First-principles data

Formula & Space group & Case & Functional & Substitution energy [eV] \\
\hline
MoPt2-type Pt$_2$W & - & lead-for-tungsten substitution, 1 in every 9 substituted & N12 & 1.97 \\
GaIn$_5$Se$_6$ & P3m1, trigonal & aluminum-for-indium substitution (site 2 of 5), 1 in every 20 substituted & BEEF-vdW & -0.41 \\